DFT results

AcZn2PN4 in I-42m, +2.25% biaxial strain in the (100) plane
functional: HSE06
calculated bandgap: 2.51 eV

Cd6S5Se in R3m
functional: r2SCAN
hole effective mass (harmonic mean over directions): 0.437 m0

InGa3N3As in Cm
functional: LDA
mean density of states in a window of roughly ±0.2 eV centred on EF: 0.061 states/eV per atom

HgV2O6 in Amm2
functional: LDA
electron band mass: 0.95 m0

InGaZnO4 in R3m
functional: mBJ
calculated lowest direct bandgap: 2.870 eV
measured: InGaZnO4 (R-3m): band gap 3.5 eV (single crystal)

MgB2C2 in Pnnm, at 10 gigapascals
functional: MN12-L
calculated lowest direct bandgap: 2.342 eV

CsCl-type FeSi, +2% (110) biaxial strain
functional: LDA
strain energy: 10.64 meV per atom
direction-averaged in-plane stress σip (positive for tension): 8.273 GPa

CsRb5Au2C8N8 in P1
functional: HISS+SOC
remark: doubtful: the cell isn't fully relaxed
calculated bandgap: 6.06 eV